compound; space group; theory; shortest distance from Bi to its first shell of neighbours [Å]; longest distance from Bi to its first shell of neighbours [Å]
Li3Al2Bi2; C2/m; PBEsol; 2.776; 2.982